First-principles data

| crystal | symmetry | case | theory | average volume per atom [Å^3/atom] |
|---|---|---|---|---|
| Pb₂TaO₄ | I4/mmm, no. 139 | - | HSE06 hybrid DFT | 15.2 |
| MgCrF₅ | C2/c, no. 15 | - | MACE-MPA-0 (machine-learned potential) | 12.8 |
| Hf₃C₂ | P-3m1, no. 164 | - | r2SCAN meta-GGA | 14.9 |
| Co₄ZnGaN₂ | P-6m2, no. 187 | - | PET-OMat-S (machine-learned potential) | 10.4 |
| WTiS2Se2 | P-6m2 | +1.2% biaxial strain in the (0001) plane | r2SCAN+D3(BJ) | 20.1 |
| La2Co2Ge | R-3m | - | r2SCAN+rVV10 | 23.8 |
| C₄H₂₀Cl₆Ir₂O₆ | P-1, no. 2 | under uniaxial strain of +3% in the [100] direction | r2SCAN+D3(BJ) | 11.1 |
| Al6N2P3As | P3m1 | at 8 GPa | r2SCAN meta-GGA | 16.0 |